First-principles data

FeCoPtNi in Pmmm, +0.8% biaxial strain in the (001) plane / SevenNet-l3i5 (machine-learned potential) / total energy per atom referenced to zero strain: 1.417 meV per atom / average of the two in-plane principal stresses (tension taken as positive): 2.263 GPa
In2SeS, sheet, +1.2% biaxial strain in its plane / MS2 / total energy per atom referenced to zero strain: 1.550 meV per atom / mean in-plane 2D stress (positive = tensile): 0.887 N/m
ullmannite (NiSbS), +0.8% biaxial strain in the (001) plane / MACE-MPA-0 (machine-learned potential) / total energy per atom referenced to zero strain: 1.505 meV per atom / average of the two in-plane principal stresses (tension taken as positive): 1.678 GPa
monoclinic Cd1 S1 Se1 Zn1 in No. 6, +1% uniaxial strain along [010] / Stillinger-Weber (force field) / total energy per atom referenced to zero strain: 0.708 meV per atom / σ (uniaxial, tension positive): 0.954 GPa